DFT results

When In2AlN3 (space group P3m1) (+1% biaxial strain in the (0001) plane) is calculated with MACE-MPA-0+D3(BJ) (machine-learned potential), the E_strain is 2.053 meV atom⁻¹ and the average of the two in-plane principal stresses (tension taken as positive) is 2.337 GPa.
When BaSrTi₂O₆ (space group #6) (biaxial ε∥ = -1.2%, (001) plane) is calculated with PBE, the E_strain is 1.818 meV atom⁻¹ and the average of the two in-plane principal stresses (tension taken as positive) is -1.844 GPa.
When MgCr₆Al₂GaAs₃ (space group #187) (biaxial ε∥ = -0.5%, (0001) plane) is calculated with PET-OMAD-S (machine-learned potential), the E_strain is 0.787 meV atom⁻¹ and the average of the two in-plane principal stresses (tension taken as positive) is -1.859 GPa.
When Ta2NbWC4 (space group P-6m2) (-1% biaxial strain in the (0001) plane) is calculated with MACE-MPA-0 (machine-learned potential), the E_strain is 4.238 meV atom⁻¹ and the average of the two in-plane principal stresses (tension taken as positive) is -6.225 GPa.
We ran CHGNet 0.3.0 (machine-learned potential) on TiNbGe4 (space group F222) (-1.5% biaxial strain in the (001) plane) and found that its E_strain is 5.795 meV atom⁻¹ and its average of the two in-plane principal stresses (tension taken as positive) is -3.601 GPa.
We ran PET-OMat-S (machine-learned potential) on CoNi₃Si₂ (space group #11) (biaxial ε∥ = +1.2%, (001) plane) and found that its E_strain is 2.951 meV atom⁻¹ and its average of the two in-plane principal stresses (tension taken as positive) is 3.566 GPa.
When monoclinic HfO2 (space group P21/c) (+3% biaxial strain in the (100) plane, other dimensions held) is calculated with PBE, the E_strain is 29.50 meV atom⁻¹ and the average of the two in-plane principal stresses (tension taken as positive) is 12.11 GPa.
We ran PBEsol on a freestanding sheet of Ge₃Si₃P₄As₂ (both in-plane lattice constants changed by +4%) and found that its E_strain is 28.70 meV atom⁻¹ and its average in-plane stress σ2D (+ tensile, − compressive) is 3.413 N/m.
When Mg₂ZnO₃ (space group #164) (-1.5% strain along the [0001] axis, no transverse cell relaxation) is calculated with rigid-ion Morse (force field), the E_strain is 2.159 meV atom⁻¹ and the uniaxial tensile stress (negative in compression) is -4.958 GPa.
We ran EAM (force field) on CoPtPdNi (space group #65) (uniaxial strain ∥ [001]: +0.5%) and found that its E_strain is 0.159 meV atom⁻¹ and its uniaxial tensile stress (negative in compression) is 0.796 GPa.
We ran GFN1-xTB (tight binding) on CaF2-type CoSi₂ (uniaxial strain ∥ [110]: -1.5%) and found that its E_strain is 1.044 meV atom⁻¹ and its uniaxial tensile stress (negative in compression) is -1.640 GPa.
When BaCaF₄ (space group #166) (biaxial ε∥ = +1.5%, (112̄0) plane) is calculated with PBE, the E_strain is 2.073 meV atom⁻¹ and the average of the two in-plane principal stresses (tension taken as positive) is 1.226 GPa.